Calculated properties

## the aqueous cleavage of the Si-N bond of Si(NHSiH3)2(NH2)-NH2 (a cluster model of silicon nitride) by HF with H3PO4, 3 further explicit waters, etchant at 1 mol/L, its parts already together, associative path
ωB97M-V/SMD//B3LYP-D4 results
remark: this method missed its lab check
complexation free energy at 25 °C (reactant complex minus separated reactants): -2.6 kJ mol⁻¹
activation free energy from the separated reactants to the first transition state (Si–F bond formation) at 25 °C: 6.8 kJ mol⁻¹
ΔG of the adduct intermediate with respect to the separate reactants at 25 °C: -75.7 kJ mol⁻¹
Gibbs free energy of TS2 (Si–N bond cleavage) relative to the separated reactants at 25 °C: -38.4 kJ mol⁻¹
ΔG of the product complex vs. separated reactants (25 °C): -85.8 kJ mol⁻¹